First-principles data

compound  case  functional  remark  average static permittivity ⟨ε_s⟩  static relative permittivity along the film normal  static dielectric constant ε_0 in the a direction  total (electronic + ionic) dielectric constant along b  static relative permittivity along the c axis
rutile TiO2 with 2 Sc for Ti and 1 O vacancy in 8 formula units  lowest arrangement found, (101) film clamped to the lattice of RuO2, space group P1, the ideal rutile cell's axes, single domain at 0 K and fixed strain  LDA  the same calculation in r2SCAN+rVV10 missed its lab check; undoped rutile TiO2 comes out much too soft  37.1  42.3  37.3  34.7  39.3